Calculated properties

tetragonal Ta2NbRu3 (P4/mmm); PW91; DOS within ~0.2 eV of E_F 0.758 states/eV per atom